Simulation summary

At the DFT-PBE level, cubic ZrNbFe4 (space group F-43m, no. 216) shows an a-axis length of 6.913 angstrom, a mass density of 8.193 g/cm³ and an average nearest-neighbour interatomic distance of 2.580 angstrom.
At the DFT-PBEsol level, orthorhombic VNiAg (space group Imm2, no. 44) shows a mean atomic volume of 13 Å3/atom.
At the DFT-PBE level, orthorhombic ordered SrZr0.5Ti0.5O3 (space group Pmm2, no. 25) shows a mass density of 4.999 g/cm³, an average nearest-neighbour interatomic distance of 2.094 angstrom, an a-axis length of 4.060 angstrom, a unit-cell parameter b of 8.034 angstrom, a cell parameter along the c axis of 4.179 angstrom and an avg. NN distance at the Zr site (6 neighbors) of 2.080 angstrom.
According to DFT-PBE, rhombohedral PdBrI (space group R3m, no. 160) has an electronic density of states near the Fermi level (within about 0.4 eV) of 1.229 states/eV per atom.
At the DFT-PBEsol level, a sheet of ScTeI shows a reciprocal of the direction-averaged inverse hole effective mass of 0.372 m_0 and a mean in-plane stiffness (2D Young's modulus) of 36.36 N/m.
At the DFT-PBEsol level, Ba2FeNbO6 (space group Amm2) shows a net magnetization of 0.4 μ_B/atom.
According to DFT-PBEsol, trigonal AlBN2 (space group P3m1, no. 156) (at a pressure of 2 GPa) has a mean atomic volume of 8 Å3/atom.
At the DFT (LDA) level, La2Sb (space group I4/mmm) shows an electronic density of states near the Fermi level (within about 0.2 eV) of 1.360 states/eV per atom.